DFT results

Compound & Functional & Work of separation [J/m²] & Shortest distance across [Å] & Interface dipole [eV] \\
\hline
KSmS2 (10-14) on a monoclinic Ga2O3 (100) substrate & r2SCAN+rVV10 & 0.470 & 2.47 & -0.672 \\
MgI2 (0001) on a monoclinic Ga2O3 (100) substrate & r2SCAN+rVV10 & 0.255 & 3.47 & -0.259 \\